Calculated properties

formula & system & method & remark & result \\
\hline
0°-aligned WSe$_2$ bilayer undergoing interlayer slip from AbA-BcB to AbA-CaC stacking & stacking notation starts at the bottom, capitals mark anions & LDA & the same calculation in r2SCAN+rVV10 missed its lab check & shear domain-wall width w from the Frenkel-Kontorova (FK) model 3.87 nm \\
amorphous In-Ga-Zn-O (In:Ga:Zn = 1:3:2) & In atom (bonded to 5 O; 2.56 Å from the defect) at interstitial H (charge +1; as a hydroxyl; nearest metals Ga at 2.5 Å, In at 2.6 Å, Zn at 2.7 Å, Ga at 2.9 Å and Ga at 3.3 Å) & r2SCAN & not checked against measurements; a learned potential made the glass; without the cell's charged background, about 0.2 eV higher per unit of positive charge; with the core hole its sign may differ & ΔE$_B$(In 1s, initial state) with respect to the pristine-film In average 0.03 eV; initial-state In 1s core-level binding energy shift relative to the same atom in the defect-free structure 0.42 eV \\
SiH$_3$_ad on the Si termination of tetragonal MoSi$_2$(112) already bearing F adatoms at an areal density of 14.5 nm⁻² & surface cell area 1.24 nm² & optB88-vdW//rev-vdW-DF2 & the same calculation in rev-vdW-DF2 missed its lab check on clean surfaces; the surface itself rearranges; the layer rearranges into a higher form than its reference, and a lower one may exist; an adsorbed state may be short-lived; the layer has a lower arrangement that the search missed; may include a further rebuilding of the surface & E$_{form}$ using SiH$_4$ gas and H$_2$ gas as references -0.03 eV; ΔE$_{ads}$ relative to the clean surface (positive = weaker adsorption) 0.78 eV \\
Si dangling bond (backed by one Ge, one O and one Si) with added OH near the interface of HfO2/SiO2 on Si0.75Ge0.25(001) strained to Si & 0.6 Å into Si$_{0.75}$Ge$_{0.25}$ from interface 1 (top (001) face of Si$_{0.75}$Ge$_{0.25}$, in contact with SiO$_2$) & HSE06 & one site in one model; shallow levels aren't counted; a lower structure may be missing & stable charge state q for E$_F$ anywhere in the Si$_{0.75}$Ge$_{0.25}$ band gap 0.00 e \\